Meep, on r²SCAN gives ordered Hf0.75Zr0.25N (P63/mmc) a WGP ER (λ = 248 nm) of 20.2 dB and a wire-grid polarizer transmittance at 248 nm of 53 %.
Ziman's formula (on r²SCAN's electron-phonon coupling, with PBEsol's spin-orbit correction) predicts that Sc8OsPt2 (C2/m) has a phonon-limited temperature coefficient of resistivity α (300 K) of 0.358 % per K.
G0W0 with spin-orbit coupling predicts that NaInTe2 (I4/mcm) has a calculated energy gap of 1.66 eV.
Boltzmann equation in r²SCAN+rVV10 gives Ag2HgGeTe4 (I-4) a proportion of κ_L due to wave-like phonon tunnelling at 300 K (Boltzmann equation, r2SCAN) of 24.00 %, a highest-to-lowest directional ratio of lattice thermal conductivity κ_l at 300 K obtained by solving the BTE with r2SCAN force constants of 1.43, a lattice thermal conductivity along the least conductive direction at 300 K (BTE, r2SCAN) of 0.32 W/(m K), a r2SCAN BTE mode-averaged phonon linewidth normalized by frequency at 300 K of 7.30 % and an orientation-averaged phonon thermal conductivity at 300 K from r²SCAN Boltzmann transport calculations of 0.41 W/(m K).
r²SCAN, from the Fermi surface predicts that Pt2RhGe (I4/mcm) has an average plasma frequency ω_p of 3.25 eV.
HSE06 predicts that KScGe2O6 (C2/c) (wavelength: 589) has an index of refraction at λ = 589 nm (HSE06) of 1.75 and a HSE06 birefringence at 589 nm of 0.046.
r²SCAN+rVV10 predicts that MoPd2 (Immm) has a modulus of rigidity of 110 GPa and a Young's modulus of elasticity of 287 GPa.
Meep, on r²SCAN gives cubic CaAuBi a dense-line contrast of the mask of 92.7 % and a mask's best-focus shift between two pitches of 11.5 nm.
HSE06 predicts that AgHg2AlTe4 (I-42m) has a calculated energy gap of 0.92 eV.
a fit to the RPA's screening (on r²SCAN's bands) predicts that Mg2CdSe3 (Cmc21) has a reciprocal screening length of 1.16 Å⁻¹.
r²SCAN gives ZnHfO3 (R-3c) a calculated minimum direct band gap of 4.14 eV.
r²SCAN+rVV10 with the gap of HSE06, with independent particles gives BiSbTe3 (R3m) a k (film, λ = 193 nm) of 1.12 and a 193 nm refractive index (RI) of the film of 1.20.
r²SCANh predicts that LuZnGaO4 (P2/m) has an E_f of -2.61 eV/atom.
r²SCAN predicts that Tm3Ni3Al (Cmcm) has a width of the spectral range with hyperbolic behavior of 0.00 eV, a chroma √(a*² + b*²) of 2, a CIE 1976 lightness (L*) of 78, a colour coordinate a* of 1, a b* of 2 and a minimum principal-axis plasma energy ħω_p,min of 2.62 eV.
r²SCAN+rVV10 predicts that HfAsH (P-6m2) has a ρ of 10.54 g cm⁻³, an energy relative to competing phases of -225 meV atom⁻¹ and a cohesive energy E_c of 5.04 eV/atom.
r²SCAN gives ScHfGaGe3 (Amm2) an a* − b* of 2.9.
Boltzmann equation in PET-OMat, on a structure that the potential relaxed and DFT didn't predicts that orthorhombic CrVO4 (Cmcm) (temperature: 300) (remark: without scattering by spins) has an average κ_L at 300 K (MLIP, BTE) of 22.51 W/(m K), a BTE-calculated κ_latt in the direction of easiest heat flow at 300 K (ML interatomic potential) of 24.30 W/(m K), a min. principal κ_L (300 K, BTE, MLIP) of 20.53 W/(m K), a ratio of largest to smallest principal lattice thermal conductivity at 300 K from the phonon Boltzmann equation with a machine-learnt potential of 1.18, a κ_L,avg (300 K, isotopically pure, BTE, MLIP) of 22.63 W/(m K) and a phonon thermal conductivity along a at 300 K from the BTE with MLIP force constants of 24.30 W/(m K).
r²SCAN predicts that Rb2Sb4S7 (P21/c) has an optical dielectric constant of 7.30.
r²SCAN predicts that MoNiP (P-62m) has a modulus of rigidity of 101 GPa and a Young's modulus of elasticity of 268 GPa.
r²SCANh predicts that Ca5ZnO6 (C2/m) has an atomic volume of 13.0 Å^3/atom.
r²SCAN+rVV10 predicts that MgHg2ZnS4 (I-4) has a lattice thermal conductivity along the a axis at 300 K from the Boltzmann transport equation with r2SCAN of 0.87 W/(m K), a b-axis lattice thermal conductivity at 300 K from the Boltzmann transport equation with r2SCAN of 0.87 W/(m K), a c-axis lattice thermal conductivity at 300 K from the Boltzmann transport equation with r2SCAN of 0.82 W/(m K), a r2SCAN BTE mean free path Λ_50 at 50% thermal conductivity accumulation at 300 K of 12.6 nm, a direction-averaged phonon thermal conductivity of the isotopically pure crystal at 300 K from the Boltzmann transport equation with r2SCAN of 0.86 W/(m K) and a τ_4ph⁻¹/τ_tot⁻¹ for heat-carrying modes (r2SCAN-BTE, T = 300 K) of 37.3 %.
r²SCAN predicts that BeGeAsP (Cc) has an E_f of -0.29 eV/atom.
at 0 K, r²SCAN+rVV10 predicts that Mg2GaSbN4 (Pmn21) has a largest clamped electro-optic coefficient of 1.57 pm/V, a maximum clamped electro-optic figure of merit n³r of 18.9 pm/V and a n³r^S/ε in the optimum orientation (ε ∥ applied field) of 1.93 pm/V.
r²SCAN predicts that HfTa3Si2 (Fmm2) has an atomic volume of 16.5 Å^3/atom.